Calculated properties

crystal & space group & functional & result \\
\hline
BaZn$_2$Sn$_2$ intermetallic & P4/nmm, #129 & r2SCAN & unscreened plasma energy of free electrons 4.65 eV; least unscreened plasma energy over polarisations 1.88 eV; lowest plasmon 11.46 eV; sunlight absorbed by an opaque piece 42 %; daylight through a 10 nm film 18 %; width of hyperbolic range 0.32 eV \\
Sr$_2$Pd$_4$ZnSn$_3$ intermetallic & P$\bar{4}$m2, #115 & r2SCAN & volume 23 Å³ per atom \\
rubidium uranium oxide Rb$_3$U$_2$O$_7$ & Cmcm, #63 & r2SCAN+U & electron density of states mass 31 m_e; effective density of conduction states at 300 K 4.4e+21 per cm³; distance to the next conduction band of its spin 0.00 eV; distance to the conduction bottom of the other spin 0.04 eV; hole density of states mass 29 m_e; effective density of valence states at 300 K 4e+21 per cm³ \\
FePt2Zn & I4/mmm & r2SCAN & states at the Fermi level 0.21 per eV per atom \\
rubidium sodium indium oxide Rb$_2$Na$_3$InO$_4$ & Pnnm, #58 & r2SCAN & volume 17 Å³ per atom \\
sodium scandium molybdenum oxide Na$_2$Sc$_2$MoO$_6$ & C2/m, #12 & HSE06 & theoretical least direct gap 1.70 eV \\
K2SiAs2 & Ibam & r2SCAN+rVV10 & mean Bader charge (K) 0.78 e; mean Bader charge (Si) 1.12 e; mean Bader charge (As) -1.34 e \\
C$_{24}$H$_{20}$N$_4$O$_4$ & P$\bar{1}$, #2 & r2SCAN+rVV10 & elastic constant (C45) 7.1 GPa; elastic constant (C46) -1.7 GPa; elastic constant (C56) -0.9 GPa \\
nickel aluminum silicide Ni$_8$Al$_2$Si & C2/m, #12 & r2SCAN & permittivity at 633 nm (ε1) -8.4; permittivity at 633 nm (ε2) 18 \\
Cs2Cu(CO3)2 & C2/m & HSE06 & theoretical band gap 3.7 eV \\
Ti2TlC & P63/mmc & r2SCAN & mean Bader basin volume (Ti) 10.1 Å³; mean Bader basin volume (Tl) 26.7 Å³; mean Bader basin volume (C) 14.1 Å³ \\
TaNb2B4 & Immm & r2SCAN & nearest neighbours (B–B) 1.80 Å; nearest neighbours (Nb–B) 2.37 Å; nearest neighbours (Ta–B) 2.45 Å \\